Computed values

At the HSE06 level, Y on Al's site next to a vacancy of O in α-Al2O3 in R-3c (charge -1, spin 1/2, about C1 symmetry, nucleus: O with 3 Al at 1.80 to 1.92 Å and 1 Y at 2.27 Å, 2.27 Å from the atom with the most spin) shows a N$_{p}$↑ − N$_{p}$↓ in the atom's PAW sphere of 0.016 electrons.